the reaction BH3* → BH2* + H* on Mo(321) precovered with 10.8 F per nm², 1.11 nm² cell by r2SCAN+rVV10//rev-vdW-DF2 (remark: the same calculation in rev-vdW-DF2 missed its lab check on clean surfaces' barriers; the layer rearranges into a higher form than its reference, and a lower one may exist) => forward barrier Ea,fwd, referenced to the adsorbed reactant 0.14 eV